Simulation summary

Q: What does r2SCAN+U give for tetragonal LiMnO2 (space group #141)?
A: The hole effective mass in the ab plane is 3.5 m_0 and the mh* along c is 1.8 m_0.